[DFT-PBEsol] Hf2CrMn3 (space group R-3m), neutral vacant chromium site (Va_Cr), supercell of 24 atoms: avg. 1NN radial relaxation around the defect (+ outward, − inward) = -0.048 angstrom, max. displacement of host atoms = 0.072 angstrom
[DFT (r2SCAN)] AgCu6In (space group P-6m2), neutral vacant copper site (Va_Cu) (site 1 of 2), supercell of 24 atoms: avg. 1NN radial relaxation around the defect (+ outward, − inward) = -0.011 angstrom, max. displacement of host atoms = 0.197 angstrom
[DFT (r2SCAN)] LaIr6Sn4 (space group P-6m2), neutral vacant tin site (Va_Sn) (9-fold site), supercell of 33 atoms: avg. 1NN radial relaxation around the defect (+ outward, − inward) = -0.362 angstrom, max. displacement of host atoms = 0.606 angstrom
[rVV10] Ti2MnTe6 (space group P-3m1), neutral titanium-on-manganese antisite (Ti_Mn), supercell of 36 atoms: avg. 1NN radial relaxation around the defect (+ outward, − inward) = 0.083 angstrom, max. displacement of host atoms = 0.088 angstrom
[DFT (r2SCAN)] MgIr4Zn2Ga (space group P4/mmm), neutral Ga-on-Zn antisite (site 2 of 2), 32-atom cell: avg. 1NN radial relaxation around the defect (+ outward, − inward) = -0.021 angstrom, max. displacement of host atoms = 0.024 angstrom
[DFT (r2SCAN)] ZrNiGe2 (space group P4/nmm), neutral zirconium-on-nickel antisite (Zr_Ni), supercell of 32 atoms: avg. 1NN radial relaxation around the defect (+ outward, − inward) = 0.102 angstrom, max. displacement of host atoms = 0.266 angstrom
[DFT (r2SCAN)] La4Pt (space group I4/m), neutral vacant platinum site (Va_Pt), supercell of 25 atoms: avg. 1NN radial relaxation around the defect (+ outward, − inward) = 0.011 angstrom, max. displacement of host atoms = 0.166 angstrom
[DFT (r2SCAN)] Ru5Rh (space group C2/m), neutral vacant rhodium site (Va_Rh), supercell of 36 atoms: avg. 1NN radial relaxation around the defect (+ outward, − inward) = -0.027 angstrom, max. displacement of host atoms = 0.056 angstrom
[r2SCAN+D3(BJ)] Pt4S2Se5Te (space group P3m1), neutral vacant platinum site (Va_Pt) (site 3 of 4), supercell of 36 atoms: avg. 1NN radial relaxation around the defect (+ outward, − inward) = 0.130 angstrom, max. displacement of host atoms = 0.245 angstrom
[DFT (r2SCAN)] In7P4As3 (space group Cm), neutral vacant indium site (Va_In) (site 1 of 7), supercell of 42 atoms: avg. 1NN radial relaxation around the defect (+ outward, − inward) = -0.220 angstrom, max. displacement of host atoms = 0.399 angstrom
[hybrid DFT (HSE06)] Cd5ZnSe4Te2 (space group Cm), neutral vacant tellurium site (Va_Te) (next to 2 Cd and 2 Zn), supercell of 36 atoms: avg. 1NN radial relaxation around the defect (+ outward, − inward) = -0.101 angstrom, max. displacement of host atoms = 0.845 angstrom
[DFT-PBEsol] In2Al6As3Sb5 (space group R3m), neutral vacant antimony site (Va_Sb) (site 4 of 5), supercell of 48 atoms: avg. 1NN radial relaxation around the defect (+ outward, − inward) = -0.502 angstrom, max. displacement of host atoms = 0.793 angstrom